Formula, Space group, System, Theory, Result
Bi4SrSi3O13, P63, temperature: 300, "Boltzmann equation in PET-MAD, on a structure that the potential relaxed and DFT didn't", mean frequency-normalised phonon linewidth at 300 K from MLIP-based Boltzmann transport 8.22 %
VOF3, R-3, temperature: 300, "Boltzmann equation in PET-MAD, on a structure that the potential relaxed and DFT didn't", mean frequency-normalised phonon linewidth at 300 K from MLIP-based Boltzmann transport 11.90 %
PbLa2GeW2O12, C2/c, temperature: 300, "Boltzmann equation in PET-MAD, on a structure that the potential relaxed and DFT didn't", mean frequency-normalised phonon linewidth at 300 K from MLIP-based Boltzmann transport 8.88 %
gamma-CoV2O6, P-1, temperature: 300, "Boltzmann equation in PET-OMat, on a structure that the potential relaxed and DFT didn't", "mean frequency-normalised phonon linewidth at 300 K from MLIP-based Boltzmann transport 2.36 %; relative coherence contribution to the lattice thermal conductivity at 300 K (BTE, machine-learned potential) 16.23 %; fraction of the scattering of heat-carrying phonons arising from four-phonon (4ph) processes at 300 K in a Boltzmann transport calculation with a machine learning interatomic potential (MLIP) 6.4 %; Λ50 at 300 K (phonon BTE, MLIP) 16.8 nm"
Cd2HgCsAsTe2, P42/mmc, temperature: 300, "Boltzmann equation in PET-MAD, on a structure that the potential relaxed and DFT didn't", mean frequency-normalised phonon linewidth at 300 K from MLIP-based Boltzmann transport 12.20 %
BiAgS2, C2/c, temperature: 300, "Boltzmann equation in PET-MAD, on a structure that the potential relaxed and DFT didn't", mean frequency-normalised phonon linewidth at 300 K from MLIP-based Boltzmann transport 9.20 %
Ti2NaCl9, P63/m, temperature: 300, "Boltzmann equation in PET-MAD, on a structure that the potential relaxed and DFT didn't", mean frequency-normalised phonon linewidth at 300 K from MLIP-based Boltzmann transport 9.90 %
BiAgSe2, Fd-3m, temperature: 300, "Boltzmann equation in PET-MAD, on a structure that the potential relaxed and DFT didn't", mean frequency-normalised phonon linewidth at 300 K from MLIP-based Boltzmann transport 20.49 %
Cs3W2O6F3, P63/mmc, temperature: 300, "Boltzmann equation in PET-MAD, on a structure that the potential relaxed and DFT didn't", mean frequency-normalised phonon linewidth at 300 K from MLIP-based Boltzmann transport 16.20 %
K3HTe, Pm-3m, temperature: 300, "Boltzmann equation in PET-MAD, on a structure that the potential relaxed and DFT didn't", mean frequency-normalised phonon linewidth at 300 K from MLIP-based Boltzmann transport 9.40 %
CaCuVO4(OH), P212121, temperature: 300, "Boltzmann equation in PET-OMat, on a structure that the potential relaxed and DFT didn't", "mean frequency-normalised phonon linewidth at 300 K from MLIP-based Boltzmann transport 7.11 %; relative coherence contribution to the lattice thermal conductivity at 300 K (BTE, machine-learned potential) 52.69 %; fraction of the scattering of heat-carrying phonons arising from four-phonon (4ph) processes at 300 K in a Boltzmann transport calculation with a machine learning interatomic potential (MLIP) 18.5 %; Λ50 at 300 K (phonon BTE, MLIP) 4.4 nm"
VCu3O4, Pnma, temperature: 300, "Boltzmann equation in PET-MAD, on a structure that the potential relaxed and DFT didn't", mean frequency-normalised phonon linewidth at 300 K from MLIP-based Boltzmann transport 13.67 %
CrTaO4, P2/m, temperature: 300, "Boltzmann equation in PET-OMat, on a structure that the potential relaxed and DFT didn't", "mean frequency-normalised phonon linewidth at 300 K from MLIP-based Boltzmann transport 1.70 %; relative coherence contribution to the lattice thermal conductivity at 300 K (BTE, machine-learned potential) 2.00 %; fraction of the scattering of heat-carrying phonons arising from four-phonon (4ph) processes at 300 K in a Boltzmann transport calculation with a machine learning interatomic potential (MLIP) 6.0 %; Λ50 at 300 K (phonon BTE, MLIP) 46.8 nm"
CuTlO, I-4m2, temperature: 300, "Boltzmann equation in PET-MAD, on a structure that the potential relaxed and DFT didn't", mean frequency-normalised phonon linewidth at 300 K from MLIP-based Boltzmann transport 9.33 %
PtLaSb, F-43m, temperature: 300, "Boltzmann equation in PET-OMat, on a structure that the potential relaxed and DFT didn't", mean frequency-normalised phonon linewidth at 300 K from MLIP-based Boltzmann transport 9.27 %
NiPb8Si6O21, R-3c, temperature: 300, "Boltzmann equation in PET-OMat, on a structure that the potential relaxed and DFT didn't", mean frequency-normalised phonon linewidth at 300 K from MLIP-based Boltzmann transport 9.60 %